Ni(Me-amd) adsorbed on Al/Ni-terminated NiAl(110) precovered with 12.8 Al per nm², 0.94 nm² cell, Me-amd: N,N'-dimethylacetamidinate; rev-vdW-DF2; shortest Ni–Al bond length between adsorbate and surface 2.49 Å; shortest N–Al bond length between adsorbate and surface 1.88 Å; maximum C-N bond length within the adsorbate 1.46 Å; carbon–carbon bond length in the adsorbate 1.51 Å; Ni–N bond length in the adsorbate 2.02 Å